Task: estimate the r2SCAN result for Rb2CdPu3O12 in P1.
Answer: total spin magnetization with SOC 1.87 μB per formula unit

Task: estimate the r2SCAN result for Sc$_2$PtGe$_2$ in C2/m.
Answer: total spin magnetization with SOC 0.21 μB per formula unit

Task: estimate the r2SCAN result for La$_5$InSn$_2$ in I4/mcm.
Answer: total spin magnetization with SOC 0.99 μB per formula unit

Task: estimate the r²SCAN+rVV10 result for Ba$_6$PtN in P$\bar{3}$1m.
Answer: total spin magnetization with SOC 1.02 μB per formula unit

Task: estimate the r2SCAN result for Fe2AuAl in P4mm.
Answer: total spin magnetization with SOC 5.24 μB per formula unit

Task: estimate the r2SCAN result for Mg$_2$ZrIr in F$\bar{4}$3m.
Answer: total spin magnetization with SOC 0.00 μB per formula unit

Q: What does r2SCAN give for Sc$_7$Hf in Fm$\bar{3}$m?
A: The total spin magnetization with SOC is 2.16 μB per formula unit.

Task: estimate the r2SCAN result for Na$_3$Th(CO$_3$)$_4$ in R32.
Answer: total spin magnetization with SOC 1.00 μB per formula unit

Q: What does r2SCAN give for HfTi$_3$Zn$_2$ in P4/mmm?
A: The total spin magnetization with SOC is 0.56 μB per formula unit.

Q: What does r2SCAN give for Y$_8$RhAu$_2$ in C2/m?
A: The total spin magnetization with SOC is 1.13 μB per formula unit.

Task: estimate the r²SCAN+U result for U2(PO4)3 in Cc.
Answer: total spin magnetization with SOC 2.82 μB per formula unit

Q: What does r2SCAN give for Ti$_3$Pt$_2$Ga$_4$ in C2/m?
A: The total spin magnetization with SOC is 0.30 μB per formula unit.

Task: estimate the r2SCAN result for Sr$_2$Cu$_3$O$_4$I$_2$ in I4/mmm.
Answer: total spin magnetization with SOC 1.00 μB per formula unit

Task: estimate the r2SCAN result for Bi$_4$(BO$_3$)$_4$(O$_2$) in P$\bar{1}$.
Answer: total spin magnetization with SOC 1.00 μB per formula unit

Q: What does r2SCAN give for WNi$_{12}$In$_3$ in P4/mmm?
A: The total spin magnetization with SOC is 1.08 μB per formula unit.

Task: estimate the r2SCAN result for Cs$_2$Pa$_3$UO$_{12}$ in R$\bar{3}$m.
Answer: total spin magnetization with SOC 0.57 μB per formula unit